| Crystal | Space group | Case | Functional | Mean tensile surface stress (τ_11 + τ_22)/2 [N/m] |
|---|---|---|---|---|
| NdAuIn(10-10) slab | P-62m | terminated by a half-occupied layer of NdAuIn over In | DFT (r2SCAN) | 1.0 |
| Y2Au2In(100) slab | P4/mbm | terminated by a half-occupied layer of In over Au | DFT (r2SCAN) | 1.8 |
| Ba2InSbSe5 | Cmc21 | (100) surface, ending in Ba2InSbSe5 over Ba2InSbSe5 | r²SCAN+rVV10 | 0.0 |
| Rh2CuGe | Fm-3m | (111) surface, ending in half a plane of Cu over Rh | DFT (r2SCAN) | 2.6 |
| MoMn2P12(10-1) slab | C2/c | terminated by P over 3 P | DFT (r2SCAN) | 0.8 |
| PrRh2P2(100) slab | P4/nmm | terminated by PrRh2P2 over PrRh2P2 | DFT (r2SCAN) | 2.4 |
| BaSr3Ir(100) slab | P2_1 | terminated by 2 Sr over Ir | r²SCAN+rVV10 | 0.3 |
| SrPdSnGe2(100) slab | I4mm | terminated by SrPdSnGe2 over SrPdSnGe2 | DFT (r2SCAN) | 1.5 |
| orthorhombic PdSn(001) slab | - | terminated by Sn over Pd | DFT (r2SCAN) | -0.3 |
| Y6OsI10(010) slab | P-1 | terminated by I over I and YI | r²SCAN+rVV10 | 0.0 |
| Sc5Ir4Si10(100) slab | P4/mbm | terminated by a half-occupied layer of ScSi2 over Ir | DFT (r2SCAN) | 1.5 |
| CaLa3O4Se3(100) slab | Amm2 | terminated by a half-occupied layer of LaOSe over LaO | DFT (r2SCAN) | 1.0 |
| ZrCoSi(001) slab | Pnma | terminated by Zr over Si | DFT (r2SCAN) | 0.5 |
| Bi3AsS6 | Cmc21 | (110) surface, ending in S over Bi | r²SCAN+rVV10 | 0.2 |
| nickel(100) slab | - | terminated by Ni over Ni | DFT (r2SCAN) | 2.2 |
| D019 Mg3Sn(10-11) slab | - | terminated by 2 Mg over MgSn | DFT (r2SCAN) | 1.2 |